Simulation summary

* Al4Ni2HfY [Amm2, no. 38], (010) slab, t_film = 8.1 Å: DFT-PBEsol WF 4.2 eV
* PuSbTe [P4/nmm], (100) surface, 6.4 Å film: DFT-r2SCAN WF 4.2 eV
* In3Zn2 [P4/mbm, no. 127], (100) slab, t_film = 14.4 Å: DFT-HSE06 WF 4.1 eV
* Rh2Mo [Pnma, no. 62], (001) slab, t_film = 12.3 Å: DFT-PBEsol WF 4.4 eV
* CoPtCu2 [P4mm], (110) surface, 3.8 Å film: HISS WF 5.0 eV
* Sc5Sb4Se [Immm, no. 71], (010) slab, t_film = 8.6 Å: DFT-PBEsol WF 3.9 eV
* V2Ta2CN3 [P3m1, no. 156], (11-20) slab, t_film = 6.2 Å: DFT-PBEsol WF 4.4 eV
* Hf2NbC3 [I4/mmm], (001) surface, 13.6 Å film: DFT-PBEsol (remark: doubtful) WF 3.6 eV